Compound  Symmetry  Method  Result
NbAsPCl13  Cmc21  r²SCAN+rVV10  cell volume per atom 27.7 A^3/atom
kyawthuite (bismuth antimonate)  -  DFT-r2SCAN  hull distance 61 meV atom⁻¹; energy of cohesion 4.15 eV atom⁻¹; density 8.11 g/cm3; SOC-corrected formation energy -1.361 eV atom⁻¹
MgCaGe  #129  DFT-r2SCAN  hull distance 23 meV atom⁻¹; energy of cohesion 3.20 eV atom⁻¹; density 3.22 g/cm3
LaCaGe3  #63  DFT-r2SCAN  unscreened Drude ħω_p 2.98 eV; smallest eigenvalue of the unscreened plasma frequency tensor 2.18 eV; lowest plasmon frequency 13.60 eV; LSPR quality factor −ε′/ε″ (λ = 633 nm) 0.20; opaque-surface solar absorptance α_sol 48 %; light transmittance τ_v of a 10 nm layer 33 %
CaLaZn10  Pmmm  DFT-r2SCAN  C11 166 GPa; C12 48.6 GPa; C13 40.5 GPa; C22 121 GPa; C23 50.2 GPa; C33 129 GPa
MnMg14CaO16  #47  r²SCAN+U  m_h* along a 2.5 m_0
Np2AgTl3S6  #12  r²SCAN+rVV10  electron DOS effective mass 12 m_0; N_c at 300 K 1e+21 per cm³; E(next same-spin CB) − E(lowest CB) 0.01 eV; hole effective mass 0.96 m_0; m*_DOS,h 1.5 m_0; valence-band effective DOS at 300 K 4.8e+19 per cm³
VHfB3  #63  DFT-r2SCAN  nearest-neighbour spacing d(B–B) 1.79 Å; shortest V–B bond length 2.28 Å; shortest Hf–B bond length 2.44 Å
PdFe4Zr  #216  DFT-r2SCAN  cell volume per atom 13.9 A^3/atom
RuAgLi2Cl8  #10  DFT-r2SCAN  VB1–VB2 splitting in the spin channel of the VBM 0.34 eV
Pt6Cu5In  P2/m  DFT-r2SCAN  color coordinate L* 80; CIELAB a* 3; colour coordinate b* 1; C*_ab 3
AgPS2  #15  r²SCAN shifted to the HSE06 gap  n_∞ 2.57; ion-clamped dielectric constant 6.59; optical constant n at 589 nm 2.79; optical anisotropy Δn in the long-wavelength limit 0.227; double refraction for 589 nm light 0.244; direct absorption onset at α = 1 μm⁻¹ 2.60 eV